Computed values

compound  system  method  remark  electric quadrupole coupling constant C_Q of the O-17 nucleus [MHz]
amorphous oxide with a metal composition of In:Ga:Zn = 5:1:6  O atom (bonded to 2 In and 2 Zn; 3.88 Å from the defect) at an O vacancy (charge 0; the missing O was bonded to 2 In and 2 Zn; nearest metals Zn at 2.1 Å, In at 2.3 Å, Zn at 2.3 Å, In at 2.5 Å and Zn at 2.9 Å)  HSE06 on r²SCAN geometries  such values missed their lab check; a learned potential made the glass; it may ionize in a larger cell  3.05